Calculated properties

reaction chd* → cyclo[CH2CHCHCHCHCH]* + H* on Ru(0001) precovered with 2.9 tmm per nm², 1.02 nm² cell, chd: 1,3-cyclohexadiene, tmm: trimethylenemethane | rev-vdW-DF2 (remark: this method missed its lab check on clean surfaces' barriers; it binds differently on the clean surface) | difference in gas-referenced transition-state energy between the covered and clean surfaces (covered − clean) 2.88 eV